Computed values

formula  symmetry  case  functional  remark  result
NiBi2O6  P4_2/mnm  temperature: 300, grain: 20, mass of: Bi, mass: 54.5  Boltzmann equation in r2SCAN+U, with Bi's mass set to 54.5  without scattering by spins  κ_lat,b(300 K) from r²SCAN+U BTE calculations with the mass of one atomic species changed 12.65 W/m·K; lattice thermal conductivity along the c axis at 300 K (BTE, r2SCAN+U, one element's mass altered) 15.49 W/m·K; mean LTC at 300 K and 20 nm grain size from BTE calculations in r2SCAN with a Hubbard U correction after changing one element's atomic mass 5.94 W/m·K
V6CdCu9Rb2O26  Pm  temperature: 300, mass of: Cd, mass: 63.5  Boltzmann equation in r2SCAN+U, with Cd's mass set to 63.5  without scattering by spins  κ_lat,b(300 K) from r²SCAN+U BTE calculations with the mass of one atomic species changed 1.09 W/m·K; lattice thermal conductivity along the c axis at 300 K (BTE, r2SCAN+U, one element's mass altered) 0.64 W/m·K